- bare (10-10)-oriented AlN surface, ordered monolayer of the amine C6H7N (R-NH2 → RNH2*, R = phenyl), 3.24 molecules per nm², 1 per cell: rev-vdW-DF2 (remark: not checked against measurements; protons moved, so the layer isn't quite the equation's product) reaction energy per molecule (from the uncoated surface and the gas, negative if favourable) -3.14 eV, reaction energy per area (from the uncoated surface and the gas, negative if favourable) -10.2 eV/nm²
- bare Ag(111), ordered monolayer of the amine C8H19N (R-NH2 → RNH2*, R = octyl), 3.97 molecules per nm², 2 per cell: optB88-vdW on rev-vdW-DF2 geometries (remark: not checked against measurements; not every molecule is bonded to the surface) reaction energy per molecule (from the uncoated surface and the gas, negative if favourable) -1.35 eV
- pristine α-Al2O3(1-102), ordered monolayer of the carboxylic acid C5H10O2 (R-COOH → RCOO* + H*, R = butyl, H* on a surface anion), 4.11 molecules per nm², 1 per cell: BEEF-vdW on rev-vdW-DF2 geometries (remark: not checked against measurements) reaction energy per molecule (from the uncoated surface and the gas, negative if favourable) -2.87 eV
- bare tetragonal SrTiO3(001), TiO2-ended, ordered monolayer of the phosphonic acid C12H27O3P (R-PO(OH)2 → RPO3H* + H*, R = dodecyl, H* on a surface anion), 2.2 molecules per nm², 2 per cell: r2SCAN+rVV10 on rev-vdW-DF2 geometries (remark: not checked against measurements) reaction energy per molecule (from the uncoated surface and the gas, negative if favourable) -4.14 eV
- clean ruthenium (10-10) surface, ordered monolayer of the thiol C8H18S (R-SH → RS* + ½ H2, R = octyl), 3.49 molecules per nm², 2 per cell: BEEF-vdW on rev-vdW-DF2 geometries (remark: not checked against measurements) reaction energy per molecule (from the uncoated surface and the gas, negative if favourable) -2.43 eV, work function of the uncoated surface 4.96 eV
- clean cobalt (0001) surface, ordered monolayer of the phosphonic acid C18H39O3P (R-PO(OH)2 → RPO3H* + ½ H2, R = octadecyl), 4.76 molecules per nm², 1 per cell: BEEF-vdW on rev-vdW-DF2 geometries (remark: not checked against measurements) reaction energy per molecule (from the uncoated surface and the gas, negative if favourable) -2.33 eV, work function of the uncoated surface 5.14 eV
- clean nickel (111) surface, ordered monolayer of the phosphonic acid C11H23O3P (R-PO(OH)2 → RPO3H* + ½ H2, R = undec-10-enyl), 3.21 molecules per nm², 1 per cell: rev-vdW-DF2 (remark: not checked against measurements) reaction energy per molecule (from the uncoated surface and the gas, negative if favourable) -2.25 eV, reaction energy per area (from the uncoated surface and the gas, negative if favourable) -7.2 eV/nm², work function of the uncoated surface 5.37 eV
- clean rhodium (111) surface, ordered monolayer of the sulfonic acid C8H18O3S (R-SO3H → RSO3* + ½ H2, R = octyl), 4.02 molecules per nm², 1 per cell: optB88-vdW on rev-vdW-DF2 geometries (remark: not checked against measurements) reaction energy per molecule (from the uncoated surface and the gas, negative if favourable) -2.06 eV
- bare RuAl(110), ordered monolayer of the carboxylic acid C12H22O2 (R-COOH → RCOO* + ½ H2, R = undec-10-enyl), 5.32 molecules per nm², 2 per cell: BEEF-vdW on rev-vdW-DF2 geometries (remark: not checked against measurements; r2SCAN+rVV10's magnetism here may be an artefact) reaction energy per molecule (from the uncoated surface and the gas, negative if favourable) -1.68 eV, work function of the uncoated surface 4.91 eV
- bare NiAl(110), ordered monolayer of the phosphonic acid C4H11O3P (R-PO(OH)2 → RPO3H* + ½ H2, R = butyl), 3.46 molecules per nm², 2 per cell: BEEF-vdW on rev-vdW-DF2 geometries (remark: not checked against measurements) reaction energy per molecule (from the uncoated surface and the gas, negative if favourable) -2.27 eV, work function of the uncoated surface 4.91 eV
- clean rutile TiO2 (110) surface, ordered monolayer of the thiol C2H6S (R-SH → RS* + H*, R = ethyl, H* on a surface anion), 2.61 molecules per nm², 1 per cell: BEEF-vdW on rev-vdW-DF2 geometries (remark: not checked against measurements; sensitive to the slab's thickness; protons moved, so the layer isn't quite the equation's product) reaction energy per molecule (from the uncoated surface and the gas, negative if favourable) -0.70 eV
- bare (100)-oriented TiN surface, ordered monolayer of the alkyne C8H6 (R-C≡CH → RCC* + ½ H2, R = phenyl), 3.2 molecules per nm², 2 per cell: optB88-vdW on rev-vdW-DF2 geometries (remark: not checked against measurements) reaction energy per molecule (from the uncoated surface and the gas, negative if favourable) -0.90 eV
- clean molybdenum (110) surface, ordered monolayer of the alcohol C8H18O (R-OH → RO* + ½ H2, R = octyl), 4.09 molecules per nm², 2 per cell: optB88-vdW on rev-vdW-DF2 geometries (remark: not checked against measurements) reaction energy per molecule (from the uncoated surface and the gas, negative if favourable) -2.59 eV
- clean platinum (111) surface, ordered monolayer of the amine C4H11N (R-NH2 → RNH2*, R = butyl), 5 molecules per nm², 1 per cell: rev-vdW-DF2 (remark: not checked against measurements) reaction energy per molecule (from the uncoated surface and the gas, negative if favourable) -1.24 eV, reaction energy per area (from the uncoated surface and the gas, negative if favourable) -6.2 eV/nm², work function of the uncoated surface 5.99 eV
- bare hexagonal La2O3(0001), ordered monolayer of the alcohol C8H18O (R-OH → RO* + H*, R = octyl, H* on a surface anion), 4.99 molecules per nm², 2 per cell: BEEF-vdW on rev-vdW-DF2 geometries (remark: not checked against measurements; includes a rearrangement of the surface) reaction energy per molecule (from the uncoated surface and the gas, negative if favourable) -0.89 eV
- bare (110)-oriented RuO2 surface, ordered monolayer of the thiol C4H10S (R-SH → RS* + H*, R = butyl, H* on a surface anion), 2.55 molecules per nm², 1 per cell: rev-vdW-DF2 (remark: not checked against measurements; r2SCAN+rVV10's magnetism here may be an artefact; without spin, though the layer may be magnetic) reaction energy per molecule (from the uncoated surface and the gas, negative if favourable) -2.61 eV, reaction energy per area (from the uncoated surface and the gas, negative if favourable) -6.6 eV/nm²
- bare w-ZnO(10-10), ordered monolayer of the sulfonic acid C4H10O3S (R-SO3H → RSO3* + H*, R = butyl, H* on a surface anion), 3.98 molecules per nm², 2 per cell: BEEF-vdW on rev-vdW-DF2 geometries (remark: not checked against measurements) reaction energy per molecule (from the uncoated surface and the gas, negative if favourable) -2.47 eV
- bare Al(111), ordered monolayer of the alkyne C6H10 (R-C≡CH → RCC* + ½ H2, R = butyl), 4.84 molecules per nm², 1 per cell: rev-vdW-DF2 (remark: not checked against measurements; a thicker slab binds a little more weakly) reaction energy per molecule (from the uncoated surface and the gas, negative if favourable) -0.76 eV, reaction energy per area (from the uncoated surface and the gas, negative if favourable) -3.7 eV/nm²
- bare Ti(0001), ordered monolayer of the amine C10H6F17N (R-NH2 → RNH2*, R = 1H,1H,2H,2H-perfluorodecyl), 2.69 molecules per nm², 1 per cell: optB88-vdW on rev-vdW-DF2 geometries (remark: not checked against measurements; r2SCAN+rVV10's magnetism here may be an artefact; without spin, though the layer may be magnetic) reaction energy per molecule (from the uncoated surface and the gas, negative if favourable) -2.35 eV
- clean rutile SnO2 (110) surface, ordered monolayer of the phosphonic acid C12H24F3O3P (R-PO(OH)2 → RPO3H* + H*, R = 12,12,12-trifluorododecyl, H* on a surface anion), 2.33 molecules per nm², 1 per cell: rev-vdW-DF2 (remark: not checked against measurements; sensitive to the slab's thickness; protons moved, so the layer isn't quite the equation's product) reaction energy per molecule (from the uncoated surface and the gas, negative if favourable) -4.60 eV, reaction energy per area (from the uncoated surface and the gas, negative if favourable) -10.7 eV/nm²
- bare Cu(100), ordered monolayer of the carboxylic acid C12H22O2 (R-COOH → RCOO* + ½ H2, R = undec-10-enyl), 4.51 molecules per nm², 2 per cell: BEEF-vdW on rev-vdW-DF2 geometries (remark: not checked against measurements) reaction energy per molecule (from the uncoated surface and the gas, negative if favourable) -1.39 eV, work function of the uncoated surface 4.73 eV
- bare (100)-oriented MgO surface, ordered monolayer of the thiol C12H26S (R-SH → RS* + H*, R = dodecyl, H* on a surface anion), 4.55 molecules per nm², 2 per cell: rev-vdW-DF2 (remark: not checked against measurements; protons moved, so the layer isn't quite the equation's product) reaction energy per molecule (from the uncoated surface and the gas, negative if favourable) -1.46 eV, reaction energy per area (from the uncoated surface and the gas, negative if favourable) -6.6 eV/nm²
- clean gold (111) surface, ordered monolayer of the carboxylic acid C12H25NO2 (R-COOH → RCOO* + ½ H2, R = 11-aminoundecyl), 4.58 molecules per nm², 1 per cell: BEEF-vdW on rev-vdW-DF2 geometries (remark: not checked against measurements; without the herringbone reconstruction) reaction energy per molecule (from the uncoated surface and the gas, negative if favourable) -0.26 eV, work function of the uncoated surface 5.34 eV
- bare WC(0001), ending in W, ordered monolayer of the carboxylic acid C9H18O2 (R-COOH → RCOO* + ½ H2, R = octyl), 4.55 molecules per nm², 1 per cell: rev-vdW-DF2 (remark: not checked against measurements; a carboxylate has bent over, and binds through its carbon too) reaction energy per molecule (from the uncoated surface and the gas, negative if favourable) -2.63 eV, reaction energy per area (from the uncoated surface and the gas, negative if favourable) -12.0 eV/nm²
- bare CoSi2(111), ending in a Si-Co-Si trilayer, ordered monolayer of the carboxylic acid C7H6O2 (R-COOH → RCOO* + ½ H2, R = phenyl), 3.28 molecules per nm², 2 per cell: rev-vdW-DF2 (remark: not checked against measurements) reaction energy per molecule (from the uncoated surface and the gas, negative if favourable) -1.39 eV, reaction energy per area (from the uncoated surface and the gas, negative if favourable) -4.5 eV/nm², work function of the uncoated surface 5.32 eV
- clean tungsten (110) surface, ordered monolayer of the thiol C18H38S (R-SH → RS* + ½ H2, R = octadecyl), 4.72 molecules per nm², 1 per cell: optB88-vdW on rev-vdW-DF2 geometries (remark: not checked against measurements) reaction energy per molecule (from the uncoated surface and the gas, negative if favourable) -4.37 eV